Zn3MgO4 (I-42m), +3% (100) biaxial strain, out-of-plane dimension fixed | PBE | lowest optical-branch frequency at the BZ center (negative for an imaginary mode) 135.8 cm⁻¹